Q: What does MACE-MPA-0+D3(BJ) (machine-learned potential) give for SrNiSO₆ in No. 149?
A: The bulk modulus K is 114 GPa.

Q: What does SevenNet-l3i5 (machine-learned potential) give for BaTaNO₂ in No. 123?
A: The bulk modulus K is 178 GPa.

Task: estimate the HSE06 result for Ti₂ScN in No. 166 (at the lattice parameters of Ti₂GaN).
Answer: bulk modulus K 209 GPa

Task: estimate the PET-OMat-S (machine-learned potential) result for Co₂HfZr₂S₈ in No. 12.
Answer: bulk modulus K 71 GPa